DFT results

- amorphous ternary oxide containing indium and gallium in a mole ratio of 1 to 5, O atom (bonded to 4 Ga; to 3 Ga without the defect; 3.55 Å from the defect) at interstitial H (charge -1; as a hydroxyl; nearest metals Ga at 2.4 Å, Ga at 2.6 Å, Ga at 2.7 Å, Ga at 2.7 Å and Ga at 2.8 Å): DFT (r2SCAN) (remark: not checked against measurements; a learned potential made the glass; metals trap two of the electrons, and in HSE06 such forms are almost never as stable as charge +1; without the cell's charged background, about 0.2 eV higher per unit of positive charge; with the core hole its sign may differ) O 1s binding energy shift without final-state effects, relative to the O average in the defect-free film 0.77 eV, defect-induced initial-state shift in the O 1s binding energy of the same atom 0.77 eV
- amorphous ternary oxide containing gallium and zinc in a mole ratio of 1 to 2, O atom (bonded to 2 Ga and 1 Zn; 2.32 Å from the defect) at interstitial H (charge -1; as a hydroxyl; nearest metals Ga at 2.3 Å, Zn at 2.4 Å, Ga at 2.6 Å, Ga at 2.7 Å and Zn at 2.8 Å): DFT (r2SCAN) (remark: not checked against measurements; a learned potential made the glass; it may ionize in a larger cell; metals trap two of the electrons, and in HSE06 such forms are almost never as stable as charge +1; without the cell's charged background, about 0.2 eV higher per unit of positive charge; with the core hole its sign may differ) O 1s binding energy shift without final-state effects, relative to the O average in the defect-free film 0.09 eV, defect-induced initial-state shift in the O 1s binding energy of the same atom 0.18 eV
- amorphous ternary oxide containing gallium and zinc in a mole ratio of 2 to 1, O atom (bonded to 3 Ga; 3.13 Å from the defect) at interstitial H (charge +1; as a hydroxyl; nearest metals Ga at 2.3 Å, Zn at 2.6 Å, Zn at 2.6 Å, Ga at 3.0 Å and Zn at 3.3 Å): DFT (r2SCAN) (remark: not checked against measurements; a learned potential made the glass; without the cell's charged background, about 0.2 eV higher per unit of positive charge; with the core hole its sign may differ) O 1s binding energy shift without final-state effects, relative to the O average in the defect-free film 0.65 eV, defect-induced initial-state shift in the O 1s binding energy of the same atom 0.06 eV
- amorphous In-Ga-Zn oxide (In:Ga:Zn = 1:3:2), O atom (bonded to 3 Ga; 3.07 Å from the defect) at an O vacancy (charge 0; the missing O was bonded to 3 Ga; nearest metals Ga at 1.6 Å, Ga at 2.5 Å, Zn at 2.6 Å, Ga at 2.6 Å and Ga at 3.3 Å): DFT (r2SCAN) (remark: not checked against measurements; a learned potential made the glass; with the core hole its sign may differ) O 1s binding energy shift without final-state effects, relative to the O average in the defect-free film 0.53 eV, defect-induced initial-state shift in the O 1s binding energy of the same atom -0.20 eV
- amorphous In-Ga-Zn oxide (In:Ga:Zn = 4:1:1), O atom (bonded to 4 In; 3.91 Å from the defect) at interstitial H (charge -1; as a hydroxyl; nearest metals In at 2.5 Å, In at 2.5 Å, Zn at 2.5 Å, In at 2.8 Å and In at 3.0 Å): DFT (r2SCAN) (remark: not checked against measurements; a learned potential made the glass; metals trap two of the electrons, and in HSE06 such forms are almost never as stable as charge +1; includes a lasting rearrangement of the glass; without the cell's charged background, about 0.2 eV higher per unit of positive charge; with the core hole its sign may differ) O 1s binding energy shift without final-state effects, relative to the O average in the defect-free film 0.37 eV, defect-induced initial-state shift in the O 1s binding energy of the same atom 0.23 eV
- In₂O₃ in the amorphous phase, O atom (bonded to 3 In; to 4 In without the defect; 1.72 Å from the defect) at an O vacancy holding two H (charge +2; as one H on metal and a hydroxyl; the missing O was bonded to 4 In; nearest metals In at 2.0 Å, In at 2.3 Å, In at 2.4 Å, In at 2.9 Å and In at 4.0 Å): DFT (r2SCAN) (remark: not checked against measurements; a learned potential made the glass; without the cell's charged background, about 0.2 eV higher per unit of positive charge; with the core hole its sign may differ) O 1s binding energy shift without final-state effects, relative to the O average in the defect-free film 0.09 eV, defect-induced initial-state shift in the O 1s binding energy of the same atom 0.42 eV
- amorphous In-Ga-Zn oxide (In:Ga:Zn = 3:1:1), O atom (bonded to 3 In and 1 Ga; 2.77 Å from the defect) at an O vacancy holding one H (charge +1; as H on metal; the missing O was bonded to 4 In; nearest metals In at 2.1 Å, In at 2.2 Å, In at 2.6 Å, In at 2.6 Å and In at 3.7 Å): DFT (r2SCAN) (remark: not checked against measurements; a learned potential made the glass; without the cell's charged background, about 0.2 eV higher per unit of positive charge; with the core hole its sign may differ) O 1s binding energy shift without final-state effects, relative to the O average in the defect-free film 0.03 eV, defect-induced initial-state shift in the O 1s binding energy of the same atom -0.03 eV
- amorphous ternary oxide containing gallium and zinc in a mole ratio of 1 to 1, O atom (bonded to 1 Ga and 2 Zn; 3.76 Å from the defect) at interstitial H (charge +1; as a hydroxyl; nearest metals Ga at 2.4 Å, Zn at 2.5 Å, Ga at 2.6 Å, Zn at 3.1 Å and Zn at 3.1 Å): DFT (r2SCAN) (remark: not checked against measurements; a learned potential made the glass; includes a lasting rearrangement of the glass; without the cell's charged background, about 0.2 eV higher per unit of positive charge; with the core hole its sign may differ) O 1s binding energy shift without final-state effects, relative to the O average in the defect-free film 0.07 eV, defect-induced initial-state shift in the O 1s binding energy of the same atom 0.09 eV
- In-Ga-Zn oxide (amorphous, 3:2:1 metal atomic ratio), O atom (bonded to 2 In and 1 Ga; 2.43 Å from the defect) at an O vacancy holding two H (charge 0; as two H on metals; the missing O was bonded to 3 In and 1 Ga; nearest metals In at 2.1 Å, Ga at 2.2 Å, In at 2.4 Å, In at 2.4 Å and Ga at 3.7 Å): DFT (r2SCAN) (remark: not checked against measurements; a learned potential made the glass; with the core hole its sign may differ) O 1s binding energy shift without final-state effects, relative to the O average in the defect-free film -0.47 eV, defect-induced initial-state shift in the O 1s binding energy of the same atom -0.16 eV
- In-Ga-Zn oxide (amorphous, 1:1:2 metal atomic ratio), O atom (bonded to 1 In, 1 Ga and 2 Zn; to 1 In and 2 Zn without the defect; 2.49 Å from the defect) at an O vacancy with one H 4.8 Å away (charge -1; as H on metal; the missing O was bonded to 1 In and 2 Zn; the metals nearest to the vacant site are In at 1.4 Å, Zn at 2.0 Å, Zn at 2.5 Å, Zn at 3.1 Å and Zn at 3.3 Å): DFT (r2SCAN) (remark: not checked against measurements; a learned potential made the glass; metals trap two of the electrons, and in HSE06 such forms are almost never as stable as charge +1; without the cell's charged background, about 0.2 eV higher per unit of positive charge; with the core hole its sign may differ) O 1s binding energy shift without final-state effects, relative to the O average in the defect-free film -0.71 eV, defect-induced initial-state shift in the O 1s binding energy of the same atom -0.10 eV
- amorphous ternary oxide containing gallium and zinc in a mole ratio of 5 to 1, O atom (bonded to 3 Ga; 2.49 Å from the defect) at an O vacancy holding two H (charge 0; as two H on metals; the missing O was bonded to 3 Ga; nearest metals Ga at 1.7 Å, Ga at 1.9 Å, Ga at 2.0 Å, Ga at 3.2 Å and Zn at 3.2 Å): DFT (r2SCAN) (remark: not checked against measurements; a learned potential made the glass; includes a lasting rearrangement of the glass; with the core hole its sign may differ) O 1s binding energy shift without final-state effects, relative to the O average in the defect-free film 0.02 eV, defect-induced initial-state shift in the O 1s binding energy of the same atom -0.26 eV
- amorphous ternary oxide containing indium and zinc in a mole ratio of 2 to 1, O atom (bonded to 4 In; 3.09 Å from the defect) at an O vacancy (charge +2; the missing O was bonded to 3 In and 1 Zn; nearest metals In at 2.3 Å, In at 2.3 Å, In at 2.6 Å, Zn at 2.7 Å and In at 3.3 Å): DFT (r2SCAN) (remark: not checked against measurements; a learned potential made the glass; includes a lasting rearrangement of the glass; without the cell's charged background, about 0.2 eV higher per unit of positive charge; with the core hole its sign may differ) O 1s binding energy shift without final-state effects, relative to the O average in the defect-free film 0.44 eV, defect-induced initial-state shift in the O 1s binding energy of the same atom 0.17 eV
- In-Ga-Zn oxide (amorphous, 2:1:2 metal atomic ratio), O atom (bonded to 2 In and 2 Zn; to 2 In and 1 Zn without the defect; 3.00 Å from the defect) at an O vacancy holding two H (charge +2; as one H on metal and a hydroxyl; the missing O was bonded to 1 In, 1 Ga and 1 Zn; nearest metals Ga at 1.7 Å, In at 2.3 Å, Zn at 2.4 Å, In at 3.3 Å and Zn at 3.4 Å): DFT (r2SCAN) (remark: not checked against measurements; a learned potential made the glass; without the cell's charged background, about 0.2 eV higher per unit of positive charge; with the core hole its sign may differ) O 1s binding energy shift without final-state effects, relative to the O average in the defect-free film 0.05 eV, defect-induced initial-state shift in the O 1s binding energy of the same atom 0.68 eV
- amorphous ternary oxide containing indium and gallium in a mole ratio of 2 to 1, O atom (bonded to 2 In and 2 Ga; to 2 In and 1 Ga without the defect; 3.33 Å from the defect) at interstitial H (charge -1; as H on metal; nearest metals In at 1.7 Å, Ga at 2.6 Å, In at 2.8 Å, In at 3.0 Å and In at 3.4 Å): DFT (r2SCAN) (remark: not checked against measurements; a learned potential made the glass; usually not the lowest form at this charge; includes a lasting rearrangement of the glass; without the cell's charged background, about 0.2 eV higher per unit of positive charge; with the core hole its sign may differ) O 1s binding energy shift without final-state effects, relative to the O average in the defect-free film -0.07 eV, defect-induced initial-state shift in the O 1s binding energy of the same atom 0.21 eV
- amorphous In-Zn oxide (In:Zn = 1:2), O atom (bonded to 4 In; 3.01 Å from the defect) at an O vacancy holding two H (charge 0; as two H on metals; the missing O was bonded to 2 In and 2 Zn; nearest metals Zn at 1.9 Å, In at 2.4 Å, Zn at 2.6 Å, In at 2.8 Å and Zn at 3.0 Å): DFT (r2SCAN) (remark: not checked against measurements; a learned potential made the glass; with the core hole its sign may differ) O 1s binding energy shift without final-state effects, relative to the O average in the defect-free film 0.28 eV, defect-induced initial-state shift in the O 1s binding energy of the same atom 0.19 eV
- amorphous In-Ga-Zn oxide (In:Ga:Zn = 1:2:1), O atom (bonded to 1 In, 2 Ga and 1 Zn; to 1 In and 2 Ga without the defect; 2.90 Å from the defect) at interstitial H (charge -1; as a hydroxyl; nearest metals Zn at 2.3 Å, Zn at 2.4 Å, Zn at 2.6 Å, Ga at 2.8 Å and Ga at 3.5 Å): DFT (r2SCAN) (remark: not checked against measurements; a learned potential made the glass; metals trap two of the electrons, and in HSE06 such forms are almost never as stable as charge +1; includes a lasting rearrangement of the glass; without the cell's charged background, about 0.2 eV higher per unit of positive charge; with the core hole its sign may differ) O 1s binding energy shift without final-state effects, relative to the O average in the defect-free film 0.73 eV, defect-induced initial-state shift in the O 1s binding energy of the same atom 0.61 eV
- In-Ga-Zn oxide (amorphous, 1:3:6 metal atomic ratio), O atom (bonded to 4 Zn; 2.15 Å from the defect) at an O vacancy (charge +2; the missing O was bonded to 1 Ga and 3 Zn; nearest metals Zn at 2.0 Å, Zn at 2.0 Å, Ga at 2.2 Å, Zn at 2.8 Å and Ga at 3.0 Å): DFT (r2SCAN) (remark: not checked against measurements; a learned potential made the glass; includes a lasting rearrangement of the glass; without the cell's charged background, about 0.2 eV higher per unit of positive charge; with the core hole its sign may differ) O 1s binding energy shift without final-state effects, relative to the O average in the defect-free film 0.55 eV, defect-induced initial-state shift in the O 1s binding energy of the same atom 0.64 eV
- In-Ga-Zn oxide (amorphous, 1:4:1 metal atomic ratio), O atom (bonded to 3 Ga; 2.59 Å from the defect) at interstitial H (charge -1; as a hydroxyl; nearest metals Zn at 2.4 Å, Ga at 2.4 Å, Ga at 2.4 Å, Ga at 2.5 Å and Ga at 2.7 Å): DFT (r2SCAN) (remark: not checked against measurements; a learned potential made the glass; metals trap two of the electrons, and in HSE06 such forms are almost never as stable as charge +1; includes a lasting rearrangement of the glass; without the cell's charged background, about 0.2 eV higher per unit of positive charge; with the core hole its sign may differ) O 1s binding energy shift without final-state effects, relative to the O average in the defect-free film 0.64 eV, defect-induced initial-state shift in the O 1s binding energy of the same atom -0.30 eV
- low-density a-InGaZnO₄ (ρ = 4.75 g/cm³), O atom (bonded to 2 In and 2 Zn; 3.38 Å from the defect) at an O vacancy (charge +2; the missing O was bonded to 3 In and 1 Ga; nearest metals In at 2.0 Å, In at 2.2 Å, Ga at 2.4 Å, In at 2.8 Å and Zn at 3.6 Å): DFT (r2SCAN) (remark: not checked against measurements; a learned potential made the glass; includes a lasting rearrangement of the glass; without the cell's charged background, about 0.2 eV higher per unit of positive charge; with the core hole its sign may differ) O 1s binding energy shift without final-state effects, relative to the O average in the defect-free film 0.64 eV, defect-induced initial-state shift in the O 1s binding energy of the same atom 0.12 eV
- amorphous ternary oxide containing indium and zinc in a mole ratio of 1 to 1, O atom (bonded to 2 In and 2 Zn; 2.64 Å from the defect) at an O vacancy (charge +2; the missing O was bonded to 1 In and 3 Zn; nearest metals In at 1.9 Å, Zn at 2.2 Å, Zn at 2.6 Å, Zn at 3.0 Å and Zn at 3.3 Å): DFT (r2SCAN) (remark: not checked against measurements; a learned potential made the glass; includes a lasting rearrangement of the glass; without the cell's charged background, about 0.2 eV higher per unit of positive charge; with the core hole its sign may differ) O 1s binding energy shift without final-state effects, relative to the O average in the defect-free film 0.27 eV, defect-induced initial-state shift in the O 1s binding energy of the same atom 0.53 eV
- Ga₂O₃ in the amorphous phase, O atom (bonded to 3 Ga; 2.97 Å from the defect) at an O vacancy (charge 0; the missing O was bonded to 3 Ga; nearest metals Ga at 1.6 Å, Ga at 1.6 Å, Ga at 2.7 Å, Ga at 3.1 Å and Ga at 3.6 Å): DFT (r2SCAN) (remark: not checked against measurements; a learned potential made the glass; with the core hole its sign may differ) O 1s binding energy shift without final-state effects, relative to the O average in the defect-free film -0.14 eV, defect-induced initial-state shift in the O 1s binding energy of the same atom -0.05 eV
- amorphous In-Ga-Zn oxide (In:Ga:Zn = 2:1:3), O atom (bonded to 1 In, 1 Ga and 1 Zn; 2.83 Å from the defect) at an O vacancy holding two H (charge +2; as one H on metal and a hydroxyl; the missing O was bonded to 2 In and 2 Zn; nearest metals In at 2.1 Å, In at 2.2 Å, Zn at 2.6 Å, Zn at 3.1 Å and Zn at 3.2 Å): DFT (r2SCAN) (remark: not checked against measurements; a learned potential made the glass; without the cell's charged background, about 0.2 eV higher per unit of positive charge; with the core hole its sign may differ) O 1s binding energy shift without final-state effects, relative to the O average in the defect-free film -0.09 eV, defect-induced initial-state shift in the O 1s binding energy of the same atom 0.25 eV
- In-Ga-Zn oxide (amorphous, 10:1:1 metal atomic ratio), O atom (neighbours In at 2.07 Å (which has 5 O), In at 2.19 Å (5 O), In at 2.29 Å (5 O), In at 2.43 Å (6 O); 3.05 Å from the defect) at an O vacancy with one H 3.1 Å away (charge -1; as H on metal; the missing O was bonded to 4 In; the metals nearest to the vacant site are In at 1.7 Å, In at 1.9 Å, In at 2.2 Å, In at 3.1 Å and In at 3.7 Å): DFT (r2SCAN) (remark: not checked against measurements; a learned potential made the glass; it may ionize in a larger cell; metals trap two of the electrons, and in HSE06 such forms are almost never as stable as charge +1; without the cell's charged background, about 0.2 eV higher per unit of positive charge; with the core hole its sign may differ) O 1s binding energy shift without final-state effects, relative to the O average in the defect-free film 0.31 eV, defect-induced initial-state shift in the O 1s binding energy of the same atom -0.42 eV
- amorphous ternary oxide containing indium and gallium in a mole ratio of 1 to 2, O atom (bonded to 3 In and 1 Ga; 3.66 Å from the defect) at an O vacancy holding two H (charge 0; as two H on metals; the missing O was bonded to 3 Ga; nearest metals Ga at 1.9 Å, Ga at 2.3 Å, Ga at 2.4 Å, Ga at 2.9 Å and Ga at 3.0 Å): DFT (r2SCAN) (remark: not checked against measurements; a learned potential made the glass; with the core hole its sign may differ) O 1s binding energy shift without final-state effects, relative to the O average in the defect-free film -0.04 eV, defect-induced initial-state shift in the O 1s binding energy of the same atom -0.08 eV